At the HSE06 ΔSCF on r2SCAN+rVV10 geometries level, a surface Hf atom (bonded to 6 O, and to N of the adsorbate; 3.2 Å below the adsorbate-free surface's top heavy atom) beside intact adsorbed BuNH2 on OH-terminated amorphous HfO2 (6.7 OH nm⁻²) (0.84 nm⁻² coverage) (remark: its lab check passed, but had no case like this; one small patch, and a learned potential made the glass; its calibration, in a metal, may not carry over; less sure for a transition metal in a compound) shows a Hf 4f7/2 BE (vs. E_vac of the adsorbate-free surface, one-point calibration to experiment) of 20.72 eV.